## Al on the W site at the (114)[1-10] symmetric tilt grain boundary in C11b WSi2, one W atom replaced by solute per 0.82 nm² of GB, 0.6 Å from the boundary plane
r2SCAN results
remark: not checked against measurements
segregation energy from a substitutional site in bulk WSi2 (negative if bound): -2.02 eV